| formula | space group | system | theory | remark | result |
|---|---|---|---|---|---|
| tetragonal Tl2AgCuSe4 | I-4 | - | HSE | - | calculated band gap Eg 0.00 eV |
| tetragonal Ca4In3Ga | P4/mmm | - | r²SCAN | - | Bader volume averaged over Ca sites 15.4 Å³; Bader volume averaged over In sites 40.3 Å³; Bader volume averaged over Ga sites 35.9 Å³ |
| C26H30N4S4 | P-1 | - | HSE | - | calculated lowest direct bandgap 2.60 eV; calculated Eg (with SOC) 2.60 eV |
| tetragonal Cu3AgZn4 | P4/mmm | - | r²SCAN | - | formation enthalpy -0.06 eV per atom |
| tetragonal RuCuSn4 | I4/mcm | - | r²SCAN | - | n(Ru 4d) per atom summed over filled states 7.6; EF-referenced center of mass of the occupied Ru 4d partial DOS -2.27 eV; n(Cu 3d) per atom summed over filled states 9.8; EF-referenced center of mass of the occupied Cu 3d partial DOS -2.95 eV; n(Sn 5s) per atom summed over filled states 1.4; EF-referenced center of mass of the occupied Sn 5s partial DOS -7.28 eV |
| orthorhombic Y2NiAg3 | Pmm2 | - | r²SCAN | elastically unstable | elastic constant C44 -12.0 GPa; elastic constant C55 15.2 GPa; elastic constant C66 22.9 GPa |
| BaF | R-3m | - | r²SCAN | - | electron count per formula unit in the interstitial region 0.02 |
| orthorhombic Cs5SbS4F2 | Amm2 | 121Sb Mössbauer spectrum | r2SCAN+rVV10 | - | δ(Sb) relative to InSb 3.03 mm/s; e²qQ for Sb 0.55 mm/s; electric field gradient Vzz at Sb 1.26 ×10²¹ V/m²; EFG asymmetry parameter η at the Sb site 0.98 |
| tetragonal YCu4Si3 | P4/mmm | - | r²SCAN | - | Bader volume averaged over Y sites 14.8 Å³; Bader volume averaged over Cu sites 13.8 Å³; Bader volume averaged over Si sites 16.4 Å³ |
| orthorhombic ScTiSi2 | Amm2 | - | r²SCAN | - | DOS at EF 0.43 per eV per atom |
| monoclinic K2Be2Si3O9 | P21/c | - | r²SCAN | - | electronic band gap at the r2SCAN level without SOC 5.54 eV |
| monoclinic ZnMnGe2O6 | C2/c | - | HSE | - | largest unsigned sphere-projected magnetic moment among manganese sites 4.26 μ_B |
| rhombohedral Na3Sc3ZrSe8 | R-3m | - | r²SCAN | - | electron band mass 0.89 mₑ |
| tetragonal LaAuOSe | P4bm | - | r²SCAN | - | electron band mass 0.38 mₑ |
| CaLa2PtAl3Ge2 | Amm2 | - | r²SCAN | - | ρλ along the worst axis 31.2 ×10⁻¹⁶ Ω m² |
| hexagonal Y2AgAuS4 | P-6m2 | - | r2SCAN+rVV10 | - | dE_g/dP -63.2 meV/GPa; calculated change in band gap per unit volumetric strain 3.35 eV; calculated rate of change of the minimum vertical gap with the natural logarithm of volume 3.68 eV; bulk modulus 53.1 GPa |